MoTe2, 2D slab, +0.5% biaxial strain in its plane / Stillinger-Weber (force field) / strain energy 0.603 meV atom⁻¹ / average in-plane stress (tensile positive) 0.519 N/m
LuYSc2O6 [P4/mmm, tetragonal] / DFT-HSE06 / calculated minimum direct band gap 4.072 eV
VReS4 [P-6m2], on the lattice of MoReS4 / rev-vdW-DF2 / net spin moment 0.10 μ_B/atom
Sn2SSe2Te [P-3m1] / DFT-PBEsol / near-Fermi-level density of states (DOS, window half-width ≈ 0.4 eV) 0.473 states/eV per atom